DFT results

| formula | system | method | remark | H/D diffusivity ratio, DH/DD, at 100 °C | H/D diffusivity ratio, DH/DD, at 200 °C | H/D diffusivity ratio, DH/DD, at 300 °C | H/D diffusivity ratio, DH/DD, at 400 °C |
|---|---|---|---|---|---|---|---|
| interstitial H in amorphous Sn-Zn oxide (Sn:Zn = 1:1) | 155-atom sample no. 6 | r2SCAN + transition-state theory | a learned potential made the glass; not checked against measurements | 1.0 | 1.1 | 1.1 | 1.2 |